When hBN with C on B(0,-1) B(0,0) B(1,0) N(-1,-2) N(0,-1) N(0,-2) is calculated with HSE06, the S (Huang-Rhys factor) is 2.33, the Stark dipole moment is 12.4 D and the triplet energy ET is 1.35 eV.